| Compound | Functional | Remark | Reaction enthalpy at 298 K [eV] |
|---|---|---|---|
| the reaction ScCp3(g) + 6 [AlH(CH3)2]2(g) → Al3Sc(s) + 3 AlCp(g) + 6 Al(CH3)3(g) + 3 H2(g) + 6 CH4(g) | CCSD(T) with measured sublimation enthalpies and rev-vdW-DF2's formation energy of the solid | - | 4.20 |
| the reaction Al(CH3CH(CH2)CH3)3(g) + 1/3 [CuI]3(g) → Cu(s) + Al(CH3CH(CH2)CH3)2I(g) + CH3C(CH2)CH3(g) + 1/2 H2(g) | ωB97M-V with measured sublimation enthalpies | this method missed its lab check | -0.14 |
| reaction Sc(MeCp)3(g) + SiH3Cl(g) → ScSi(s) + 3 cyclo[C(CH2)CHCHCHCH](g) + 5/2 H2(g) + HCl(g) | ωB97M-V with measured sublimation enthalpies and rev-vdW-DF2's formation energy of the solid | this method missed its lab check | 6.11 |
| reaction 5 Al(CH3CH(CH2)CH3)3(g) + Ti(N(CH3)2)2Cl2(g) → Al3Ti(s) + 2 AlCl(g) + 15 CH3C(CH2)CH3(g) + 2 CH3NCH2(g) + 17/2 H2(g) | ωB97M-V with measured sublimation enthalpies and rev-vdW-DF2's formation energy of the solid | this method missed its lab check | 14.49 |